Simulation summary

rutile germanium(IV) oxide, hafnium–vacancy pair moving on the germanium sublattice, path: the lowest for long-range travel along one line, charge -4
functional: HSE06
remark: not checked against measurements
Em: 3.37 eV

dimer-reconstructed Si(100)-(2×1) surface with each dimer atom capped by one Cl, etch step (*Si)2(*SiCl)SiCl + Cl(g) → (*Si)(*SiCl)SiCl2 + *Si• (Cl• breaking the Si-Si back bond), simulation cell with a 1.18 nm² cross-section parallel to the surface
functional: RPBE//r²SCAN+rVV10
remark: not checked against measurements; without the halogen atom's spin-orbit coupling
reactant adsorption energy before reaction (negative means binding): -0.15 eV

gaseous SiF2(OtBu), name: (tert-butoxo)difluorosilicon
functional: G0W0@ωB97X-D3(BJ)//ωB97X-D3(BJ)
remark: not checked against measurements
EB of occupied level 7 (numbered from the HOMO, degenerate levels grouped): 14.0 eV
EB of occupied level 8 (numbered from the HOMO, degenerate levels grouped): 14.6 eV
EB of occupied level 9 (numbered from the HOMO, degenerate levels grouped): 14.8 eV
EB of occupied level 10 (numbered from the HOMO, degenerate levels grouped): 15.0 eV
EB of occupied level 11 (numbered from the HOMO, degenerate levels grouped): 15.2 eV
EB of occupied level 12 (numbered from the HOMO, degenerate levels grouped): 15.6 eV

α-aluminum(III) oxide [R-3c, rhombohedral], arsenic-on-oxygen substitution, net spin moment: 1 μB for charge +4, 0 μB for charge +3
functional: HSE06
remark: it has rearranged away from the named sites; an unsure charge correction
mass-weighted structural difference ΔQ = (Σ mi ΔR_i²)^½ between charge states +4 and +3: 2.28 amu^½ Å
maximum displacement of any atom between the q = +4 and q = +3 geometries: 0.29 angstrom

amorphous Ga-Zn-O with Ga:Zn = 1:5, O atom (bonded to 4 Zn; 2.99 Å from the defect) at an O vacancy with one H 2.1 Å away (charge -1; as H on metal; the missing O was bonded to 1 Ga and 2 Zn; the metals nearest to the vacant site are Ga at 1.4 Å, Zn at 1.7 Å, Zn at 1.7 Å, Zn at 2.9 Å and Ga at 3.2 Å)
functional: LAK on r²SCAN geometries
remark: such values missed their lab check; a learned potential made the glass; metals trap two of the electrons, and in HSE06 such forms are almost never as stable as charge +1
nuclear quadrupole coupling constant C_Q of ¹⁷O: -1.66 MHz

the aqueous reaction HF + H4F2N2Si2 (SMILES F[Si]1(F)N[SiH2]N1) → SiF3(NHSiH2NH2), undissociated molecules at 1 mol/L in pure water, no explicit solvent
functional: LC-ωPBE-D3(BJ)/SMD//B3LYP-D4
remark: checked against only a few measurements; the continuum hydrates HF too weakly
Gibbs free energy change for the reaction at 25 °C: -117.3 kJ/mol

Bi diffusion along the coincidence interface of Rh(111) with Al-terminated α-Al2O3(0001), matched at 3:1 surface cells, rotated by 30°, Al2O3 strained by -2.2% and -2.2%
functional: RPBE
remark: the same calculation in r2SCAN missed its lab check; an idealized interface; the cell's two interfaces act on each other across the thin layer
energy difference between substitutional Bi and the most stable state of Bi there: 0.00 eV
energy of substitutional Bi paired with an Rh-site vacancy, relative to the lowest-energy Bi state there: 0.24 eV

amorphous multicomponent oxide with In, Ga and Zn cations in a mole ratio of 10:1:1, In atom (neighbours O at 2.10, 2.16, 2.17 and 2.36 Å; H at 1.85 Å; nearest metal Zn at 2.96 Å; 1.85 Å from the defect) at an O vacancy with one H 3.6 Å away (charge -1; as H on metal; the missing O was bonded to 3 In and 1 Zn; the metals nearest to the vacant site are In at 1.7 Å, In at 2.0 Å, In at 2.3 Å, In at 3.5 Å and In at 3.9 Å)
functional: r²SCAN ΔSCF
remark: not checked against measurements; a learned potential made the glass; it may ionize in a larger cell; metals trap two of the electrons, and in HSE06 such forms are almost never as stable as charge +1; without the cell's charged background, about 0.2 eV higher per unit of positive charge
In 3d chemical shift in binding energy, referenced to the average of all In sites in the defect-free film: 0.18 eV